First-principles data

gaseous Te(OEt)2⁺, doublet, cation of: diethoxotellurium / ωB97X-D3(BJ) / zero point energy (ZPE) 3.848 eV
gaseous SiH2(CF3)⁻, singlet, anion of: dihydrido(trifluoromethyl)silicon / ωB97X-D3(BJ) / zero point energy (ZPE) 0.766 eV / lowest harmonic vibrational frequency 162 cm-1 / highest harmonic vibrational frequency 1995 cm-1
gaseous MoMe2⁺, quartet, cation of: dimethylmolybdenum / ωB97X-D3(BJ) / zero point energy (ZPE) 1.868 eV
gaseous SiMe3(StBu)⁺, doublet, cation of: (tert-butanethiolato)trimethylsilane / ωB97X-D3(BJ) / zero point energy (ZPE) 6.429 eV
gaseous MoO2ClI⁻, doublet, anion of: chloroiododioxomolybdenum / ωB97X-D3(BJ) / zero point energy (ZPE) 0.217 eV / lowest harmonic vibrational frequency 88 cm-1 / highest harmonic vibrational frequency 1028 cm-1
gaseous Si(OH)(OtBu)3⁺, doublet, cation of: tris(tert-butoxy)(hydroxy)silane / ωB97X-D3(BJ) / zero point energy (ZPE) 10.759 eV
gaseous Ta(OEt)5⁻, doublet, anion of: pentaethoxotantalum / ωB97X-D3(BJ) (remark: the ion is at best metastable) / zero point energy (ZPE) 9.533 eV
gaseous Si(NMe2)2(OEt)⁻, singlet, anion of: bis(dimethylamido)(ethoxo)silicon / ωB97X-D3(BJ) / zero point energy (ZPE) 6.381 eV
gaseous SiMe(NH2), name: amido(methyl)silicon / ωB97X-D3(BJ) / zero point energy (ZPE) 1.708 eV / lowest harmonic vibrational frequency 55 cm-1 / highest harmonic vibrational frequency 3687 cm-1
gaseous NMe⁺, doublet, rearranged, cation of: methylnitrogen / ωB97X-D3(BJ) / zero point energy (ZPE) 0.991 eV / lowest harmonic vibrational frequency 580 cm-1 / highest harmonic vibrational frequency 3535 cm-1
gaseous GaClBr⁺, singlet, cation of: bromochlorogallium / ωB97X-D3(BJ) / zero point energy (ZPE) 0.069 eV
gaseous GaF(NH2), name: amidofluorogallium / ωB97X-D3(BJ) / zero point energy (ZPE) 0.724 eV / lowest harmonic vibrational frequency 174 cm-1 / highest harmonic vibrational frequency 3699 cm-1
gaseous BaMe2⁺, doublet, cation of: dimethylbarium / ωB97X-D3(BJ) / zero point energy (ZPE) 1.756 eV
gaseous TiCp(OMe)2⁻, singlet, anion of: (cyclopentadienyl)dimethoxotitanium / ωB97X-D3(BJ) (remark: a ground state's spin is unsure; more diffuse functions might bind the anion more; the ion is at best metastable) / zero point energy (ZPE) 4.469 eV
gaseous BClI⁺, singlet, cation of: chloroiodoboron / ωB97X-D3(BJ) / zero point energy (ZPE) 0.141 eV
gaseous MoF2(NH2)⁻, triplet, anion of: amidodifluoromolybdenum / ωB97X-D3(BJ) (remark: a ground state's spin is unsure) / zero point energy (ZPE) 0.759 eV / lowest harmonic vibrational frequency 147 cm-1 / highest harmonic vibrational frequency 3630 cm-1
gaseous NMe2Pr, name: N,N-dimethylpropylamine / ωB97X-D3(BJ) / zero point energy (ZPE) 4.863 eV
gaseous ZnMe(SH)⁻, doublet, anion of: methyl(sulfanyl)zinc / ωB97X-D3(BJ) / zero point energy (ZPE) 1.168 eV / lowest harmonic vibrational frequency 27 cm-1 / highest harmonic vibrational frequency 3110 cm-1
gaseous MoH3⁻, quintet, anion of: molybdenum trihydride / ωB97X-D3(BJ) / zero point energy (ZPE) 0.348 eV
gaseous Hf(NMe2)2, name: bis(dimethylamido)hafnium / ωB97X-D3(BJ) / zero point energy (ZPE) 4.443 eV
gaseous RuCp(SiH3)(CO)⁻, doublet, rearranged, anion of: carbonyl(cyclopentadienyl)(silyl)ruthenium / ωB97X-D3(BJ) / zero point energy (ZPE) 3.176 eV
gaseous GeHEt2, name: diethylhydridogermanium / ωB97X-D3(BJ) / zero point energy (ZPE) 3.774 eV
gaseous GeEt3Cl⁺, doublet, cation of: chlorotriethylgermane / ωB97X-D3(BJ) / zero point energy (ZPE) 5.361 eV
gaseous In(OMe), name: methoxoindium / ωB97X-D3(BJ) / zero point energy (ZPE) 1.097 eV / lowest harmonic vibrational frequency 61 cm-1 / highest harmonic vibrational frequency 3049 cm-1
gaseous MeCpH, name: 1-methylcyclopentadiene / ωB97X-D3(BJ) / zero point energy (ZPE) 3.308 eV
gaseous TiF4(NH3), name: amminetetrafluorotitanium / ωB97X-D3(BJ) / zero point energy (ZPE) 1.315 eV
gaseous Nb(NMe2)5⁻, doublet, anion of: pentakis(dimethylamido)niobium / ωB97X-D3(BJ) / zero point energy (ZPE) 11.091 eV
gaseous Te(SiH3)Cl⁺, doublet, cation of: chloro(silyl)tellurium / ωB97X-D3(BJ) / zero point energy (ZPE) 0.721 eV / lowest harmonic vibrational frequency 84 cm-1 / highest harmonic vibrational frequency 2333 cm-1
gaseous P(NMe2), name: (dimethylamido)phosphorus / ωB97X-D3(BJ) / zero point energy (ZPE) 2.271 eV
gaseous Sn(OMe)⁻, triplet, anion of: methoxotin / ωB97X-D3(BJ) / zero point energy (ZPE) 1.086 eV / lowest harmonic vibrational frequency 92 cm-1 / highest harmonic vibrational frequency 2964 cm-1
gaseous AlCl2(NEt2), name: dichloro(diethylamido)aluminium / ωB97X-D3(BJ) / zero point energy (ZPE) 3.915 eV
gaseous TiCl2(NEt2)⁺, singlet, rearranged, cation of: dichloro(diethylamido)titanium / ωB97X-D3(BJ) / zero point energy (ZPE) 3.885 eV